With MACE-MPA-0 (machine-learned potential), we obtain for Fe₄CoNi₃ (#99) (+3% equibiaxial strain in (100)) a strain-induced change in total energy of 23.30 meV atom⁻¹ and a mean in-plane stress (negative in compression) of 10.45 GPa.

Calculations on KC₂N₂I (#12) (ε_[010] = -1%, uniaxial) with DFT-HSE06 yield a V/N of 26.8 Å³/atom.